DFT results

Formula; Symmetry; Case; Functional; Remark; Result
amorphous In-Ga-Zn oxide (In:Ga:Zn = 5:1:6); -; "Ga atom (neighbours O at 1.81, 1.83 and 1.87 Å; nearest metal In at 3.02 Å; 1.81 Å from the defect) with the most spin in its sphere at an O vacancy (charge +1; the missing O was bonded to 2 In, 1 Ga and 1 Zn; nearest metals Ga at 1.8 Å, In at 2.0 Å, Zn at 2.4 Å, In at 2.7 Å and In at 3.6 Å)"; LAK on r2SCAN geometries; "not checked against measurements; a learned potential made the glass; the isotropic part lacks core polarization; this form is never the stable one in HSE06"; "isotropic ⁶⁹Ga hyperfine interaction A_iso 1194 MHz; smallest-magnitude principal component of the ⁶⁹Ga HFC tensor 1123 MHz; ⁶⁹Ga hyperfine coupling A_yy (intermediate-magnitude principal value) 1126 MHz; largest-magnitude principal value of the ⁶⁹Ga hyperfine tensor 1332 MHz"
gas-phase dissociative electron attachment e⁻ + GaMe(OMe)2 → Ga(OMe)2 + CH3⁻; -; -; B2GP-PLYP-D3(BJ)//ωB97X-D3(BJ); not checked against measurements; thermodynamic energy threshold E_thr at 0 K 3.25 eV
InGaZnO4; P2/m; N on O's site next to Sn on Ga's site, Ga and Zn ordered in rows, charge +1, spin 1/2, on the O site with 2 Ga and 2 Zn at a mean 2.03 Å, about C1 symmetry, nucleus: Zn with 3 O at 1.95 to 1.99 Å and 1 N at 1.98 Å, 1.98 Å from the atom with the most spin; DFT-HSE06; the isotropic part lacks core polarization; "⁶⁷Zn Fermi contact parameter a -19.4 MHz; axial hyperfine parameter b(⁶⁷Zn) (where A∥ = a + 2b) -1.38 MHz"
Ir3 cluster on Ta(110); -; energetically preferred flat adsorption geometry; r2SCAN+rVV10; -; "minimum intra-cluster Ir-Ir bond length 2.85 Å; d_min(Ta_surf) 2.46 Å; Q_Bader of the cluster -3.13 e; Σm_Hirshfeld over the cluster atoms (spin only) 0.0 μ_B; binding energy of the cluster to the surface, relative to the free cluster in the same frozen geometry (positive if bound) 20.23 eV"
the gas-phase reaction BiH2(NiPr2) → BiH3 + iPrN=CMe2; -; -; transition-state theory on PBE0-D3(BJ); not checked against measurements; "lg(k∞/s⁻¹) at T = 200 °C -11.6; lg(k∞/s⁻¹) at T = 300 °C -7.2; lg(k∞/s⁻¹) at T = 400 °C -4.1"
pair of neutral Fe and Ga atoms in vacuum; -; different orbitals for different spins, lowest state found; scalar-relativistic CCSD(T); unlike r2SCAN's; net number of unpaired electrons at 1.2 Å 1
the reaction SiBrCl* → SiCl* + Br* on Si-terminated Mo3Si(110); -; -; harmonic transition-state theory on optB88-vdW//rev-vdW-DF2; the same calculation in rev-vdW-DF2 missed its lab check on barriers; "log₁₀ of the forward rate constant k_f (s⁻¹) at 200 °C 10.1; log₁₀ of the forward rate constant k_f (s⁻¹) at 300 °C 10.6; log₁₀ of the forward rate constant k_f (s⁻¹) at 400 °C 10.9; log10 of the site-normalized backward rate constant in s⁻¹ at unit coverages, 300 °C 10.0"
amorphous mixed oxide of indium, gallium and zinc in the atomic proportions 1:3:2; -; O atom (bonded to 2 Ga and 1 Zn at 1.88 to 1.98 Å), defect-free, melt-quenched sample 2; DFT-r2SCAN; "such values missed their lab check; a learned potential made the glass"; "¹⁷O QCC (C_Q) 4.52 MHz; η_Q 0.31"
NH2 on Al-terminated RuAl(100); -; -; optB88-vdW//rev-vdW-DF2; the same calculation in rev-vdW-DF2 missed its lab check; reaction energy of formation from gaseous NH3 and gaseous H2 -1.17 eV
clean (0001) facet of Ru; -; "reaction Ru(EtCp)(NC4H4) → C11H12NRu* + H* (by C-H scission; Ru(EtCp)(NC4H4) = (ethylcyclopentadienyl)(pyrrolyl)ruthenium), A = 1.01 nm², P = 10 Pa"; transition-state theory on r2SCAN+rVV10; "this method missed its lab check on sticking probabilities; assumes that the H is carried off; crowded by its periodic images; the adsorbed molecule has a nearly broken bond; with estimated vibrations"; "log10 of the site-normalized net reaction rate in s⁻¹ at 150 °C, with competing channels neglected 3.9; log10 of the site-normalized net reaction rate in s⁻¹ at 250 °C, with competing channels neglected 4.1; log10 of the site-normalized net reaction rate in s⁻¹ at 350 °C, with competing channels neglected 4.1; log10 of the site-normalized net reaction rate in s⁻¹ at 450 °C, with competing channels neglected 4.1"
dried amorphous SiO2, with strained, exposed Si and 1.4 free OH per nm²; -; "band of the bend of OH bonded to Si (mixed with the Si-O stretch of OH bonded to Si; the lower in wavenumber of 2 such; one mode per cell), 1.5 nm² cell"; rev-vdW-DF2; "such values missed their lab check in r2SCAN+rVV10; one small patch, and a learned potential made the glass"; harmonic frequency ω 820 cm^-1
InN; No. 186; mixed threading dislocation, b = 1/3⟨11-23⟩, line direction [0001], slip plane (1-100), lowest-energy core found, dislocation dipole with 19 Å core separation; DFT-r2SCAN; not checked against measurements; "coefficient of ln(R/r_c) in the elastic energy per unit length 1.353 eV/Å; volume change per unit dislocation length, average over the two different cores in the dipole -2.6 Å³/Å"
Sn(NMe2)4 adsorbed on bare InP(110); -; coverage 0.68 per nm², reacted: split into SnC6H18N3 (on In) and C2H6N (on P), 1 Sn-N bond opened; RPBE-D3//r2SCAN+rVV10; "the same calculation in r2SCAN+rVV10 missed its lab check; other products may be lower"; E_ads for reactive adsorption from the gas phase (negative if exothermic) -2.13 eV
Cl-covered monoclinic HfO2(-111), 9.2 Cl atoms/nm²; -; reaction Hf(PEt3)* + 4 Cl* → Hf vacancy + HfCl4(PEt3)(g) at a top Hf atom (originally bonded to 4 O and 3 Cl), cell area 1.31 nm²; ωB97M-V//r2SCAN+rVV10; "not checked against measurements; a state may be metastable; includes the strain of a crowded layer; may include a rearrangement of the surface"; desorption energy of the volatile etch product 2.13 eV
bare Mo(110); -; adsorbed product of the step W(CO)6 → W(CO)5* + CO*, coverage 0.89 per nm²; r2SCAN on r2SCAN+rVV10 geometries; the product may have lower forms; surface work function in the presence of the adsorbate 5.11 eV
AlIr; No. 221; Ir randomly substituted for Al, 11.8 defects per 100 lattice sites, i.e. 24% of the Al sublattice, static lattice, directionally averaged; PBEsol + Kubo-Greenwood; "not checked against measurements; spin-orbit coupling, which is left out, would probably raise it; a cell changed shape, which a film might not allow"; "residual resistivity ρ_0 191 micro-ohm cm; residual electrical resistivity normalized by defect concentration 16 μΩ cm per % of sites"
SnO2 (P42/mnm) heavily doped with Ce to 1.7×10²¹ cm⁻³ (6.25% substitution of Sn); -; periodically doped with neutral impurities, r2SCAN cell parameters from before doping, excluding SOC; TASK on r2SCAN geometries; "the same calculation in HSE06 missed its lab check; other states lie between the host-like edges"; calculated doping-induced change in the separation of the host-like conduction and valence band edges 0.386 eV
copper replacing one silicon atom in the topmost atomic plane of the nickel/silicon-terminated (010) surface of NiSi; -; shortest axis b, longest axis c; RPBE on rescaled rev-vdW-DF2 geometries; the same calculation in rev-vdW-DF2 missed its lab check on pure metals; "energy to replace one silicon atom with copper using the elemental solids as reservoirs 0.75 eV; E_seg (vs. equivalent site 5.0 Å deep, negative when this site is preferred) -0.44 eV"
the reactant complex of the gas-phase protolysis MoCl5 + HN(CH3)2 → Mo(N(CH3)2)Cl4 + HCl; -; doublet; ωB97X-D3(BJ); -; "entropy change from the isolated reactants at 298 K and 1 bar -179.4 J/(mol K); net charge of the first reactant fragment from Hirshfeld population analysis -0.20 e; integrated spin density on the atoms of reactant 1 0.99"
polar orthorhombic (Pca21) ZrO2 with Te on 3.12% of the cation sites; -; stress-free, one quasi-random Zr31TeO64 cell; r2SCAN+rVV10; -; "density ρ 6.064 g cm⁻³; effective phonon frequency of the polar modes 303 cm^-1"
theta-Al2O3; -; nitrogen substituting for oxygen, charge +2, spin 1/2, on the O site with 3 Al at a mean 1.83 Å, about C1 symmetry, nucleus: Al with 3 O at 1.72 to 1.75 Å and 1 N at 1.91 Å, 1.91 Å from the atom with the most spin; DD-PBE0 on HSE06 geometries; the isotropic part lacks core polarization; "²⁷Al isotropic hyperfine coupling constant -25.6 MHz; ²⁷Al anisotropic hyperfine constant b (A∥ = a + 2b) 1.38 MHz"
gas-phase reaction Ru(C6H6) + Si(OH)4 → RuH(OSi(OH)3)(C6H6); -; "second reactant: a molecular model of a silanol, in a model with no Si-H; surface modeled: silica"; ωB97X-D3(BJ); -; net atomic charge of Ru in the product from Hirshfeld population analysis 0.41 e
cyclic CCHCHCHCH adsorbed on Si-terminated NbSi2(10-12); -; -; r2SCAN+rVV10//rev-vdW-DF2; "the same calculation in rev-vdW-DF2 missed its lab check; the surface itself rearranges"; reaction energy of formation from gaseous CH4 and gaseous H2 5.62 eV
the gas-phase dissociative ionization e⁻ + Ru(allyl)I(CO)3 → Ru(allyl)I(CO)2⁺ + CO + 2 e⁻; -; -; ωB97M-V//ωB97X-D3(BJ); not checked against measurements; thermodynamic energy threshold E_thr at 0 K 9.20 eV
self-supporting (001)-cut sheet of tetragonal anatase (I41/amd) TiO2 made up of 5 layers of cations; -; zero adsorbate coverage; r2SCAN+rVV10; "the same calculation in HSE06 missed its lab check; the k-mesh can miss a band edge"; average bulk-referenced IP of the two surfaces 7.22 eV
an isolated pair of neutral Ar and Co atoms; -; lowest electronic state found, spin-unrestricted; scalar-relativistic r2SCAN; -; "⟨S^2⟩ at 0.5 Å separation 0.76; ⟨S^2⟩ at 0.6 Å separation 0.75; ⟨S^2⟩ at 0.7 Å separation 0.75; ⟨S^2⟩ at 0.8 Å separation 0.76; ⟨S^2⟩ at 0.9 Å separation 0.76; ⟨S^2⟩ at 1 Å separation 0.75"
gas-phase protolysis Si(CH3)3(N(CH3)2) + N2H4 → Si(CH3)3(NHNH2) + HN(CH3)2; -; -; transition-state theory with Eckart tunneling on PW6B95-D3(BJ)//ωB97X-D3(BJ); the same calculation in ωB97M-V missed its lab check on rates; "log10 of the high-pressure-limit rate constant (cm³ molecule⁻¹ s⁻¹) at 100 °C -33.3; log10 of the high-pressure-limit rate constant (cm³ molecule⁻¹ s⁻¹) at 200 °C -29.5; log10 of the high-pressure-limit rate constant (cm³ molecule⁻¹ s⁻¹) at 300 °C -27.0; log10 of the high-pressure-limit rate constant (cm³ molecule⁻¹ s⁻¹) at 400 °C -25.2"
non-crystalline Si3N4 with 4.3 surface NH2 and 4.3 surface NH per square nanometer; -; "reaction N-H* + HfCp(NMe2)3 → N-Hf(C5H5)(NMe2)2* + HNMe2 (HfCp(NMe2)3 = (cyclopentadienyl)tris(dimethylamido)hafnium) at a full inhibitor layer of pivalic acid (bound by tBuCOOH + NH2* → C5H9O2* + NH3; 3.4 per nm²), less one molecule per cell,, A = 1.16 nm², P = 10 Pa"; transition-state theory on HSE06-D3(BJ)//r2SCAN+rVV10; "not checked against measurements; from a constrained structure, not a true saddle; its edge-sharing tetrahedra may be unusually reactive; one patch of a glass that a learned potential made; the final products' energy is unknown; the slab has a lower form; with estimated vibrations"; "log10 of the site-normalized net reaction rate in s⁻¹ at 150 °C, with competing channels neglected -41.7; log10 of the site-normalized net reaction rate in s⁻¹ at 250 °C, with competing channels neglected -34.5; log10 of the site-normalized net reaction rate in s⁻¹ at 350 °C, with competing channels neglected -29.7"
GaN; -; bismuth substituting for gallium, BTE-RTA at 300 K, neutral defect density of 1e20 cm^-3; HSE06 (partly with r2SCAN force constants) + T-matrix and Boltzmann transport; the same calculation in r2SCAN missed its lab check; "phonon frequency at 50% thermal conductivity accumulation 4.1 THz; phonon mean free path (MFP) at which cumulative κ reaches 50% of the total 110 nm"
bare Cu(111); -; C atom (bonded to 3 H and Si) of intact adsorbed SiH3Me, coverage 1.14 per nm²; r2SCAN on r2SCAN+rVV10 geometries; -; "ground-state Bader charge of C -0.70 e; Bader charge of C with the core hole (hole charge included) -1.38 e; Bader electrons gained by the adsorbate upon core-hole creation (overestimates the charge transfer) 0.57"
H2O on clean tetragonal SrTiO3(001) with an outermost TiO2 layer; -; molecular adsorption, coverage 0.83 nm⁻²; r2SCAN+rVV10; the real surface's reconstruction is left out; "E_def(surface) 0.13 eV; adsorbate preparation energy 0.01 eV; ΔE_int of the deformed adsorbate and slab -1.15 eV; non-local van der Waals contribution to the adsorption energy -0.11 eV; ZPE change on adsorption 0.10 eV; top harmonic vibrational wavenumber of the adsorbate 3712 cm^-1"
gas-phase reaction HfF3(OH) → HfF3 + OH; -; -; a collision-limit estimate on r2SCAN-D4//PBE0-D3(BJ); not checked against measurements; "log10 of the upper limit to the high-pressure-limit rate constant (s⁻¹) at 200 °C -42.4; log10 of the upper limit to the high-pressure-limit rate constant (s⁻¹) at 300 °C -32.1; log10 of the upper limit to the high-pressure-limit rate constant (s⁻¹) at 400 °C -24.8"